First-principles data

Calculations on Ga2Nb3 (#127) (r2SCAN structure) with DFT (PBEsol) yield a mean Fermi velocity vF of 4.79 ×10⁵ m/s.